First-principles data

Hg2TeS (P-4m2) by HSE06 => calculated band gap Eg 0.00 eV
Ga2 In1 P3 (#156) by HSE06@PBE => calculated band gap Eg 1.82 eV
Mo1 N2 Nb1 (#25), under biaxial strain of -3.6% in the (001) plane, other dimensions fixed by optB88-vdW => calculated band gap Eg 0.00 eV
defect chalcopyrite cadmium gallium selenide (#82) by HSE06@PBE => calculated band gap Eg 2.26 eV [expt.: band gap 2.43 eV (defect chalcopyrite, 298 K)]
Lu1 O7 Sc1 Ti2 (#15) by HSE06 => calculated band gap Eg 5.37 eV
TaW2Mo (C2/m), C2/m order with 67% unlike pairs by PBEsol => calculated band gap Eg 0.00 eV
Hf1 O4 Sn1 (#141) by HSE03 => calculated band gap Eg 3.87 eV
chalcopyrite zinc tin phosphide, under biaxial strain of +2.4% in the (100) plane, other dimensions fixed by PBEsol => calculated band gap Eg 0.50 eV [expt.: ZnSnP2 (chalcopyrite, I-42d): band gap 1.45 eV (300 K, direct, undoped)]
Lu1 O8 Ta2 Y1 (#5), same cell size and shape as LaYTa2O8 by LAK => calculated band gap Eg 4.76 eV
Ta2MoSe8 (Cmmm) by r²SCAN+rVV10 => calculated band gap Eg 0.00 eV
Cr4 Cu1 S8 V1 (#216), under biaxial strain of +3% in the (001) plane, other dimensions fixed by PBE (remark: not the ground state) => calculated band gap Eg 0.43 eV
Ge1 Ni1 Pt3 Si3 (#6), +1.6% (001) biaxial strain by r2SCAN => calculated band gap Eg 0.00 eV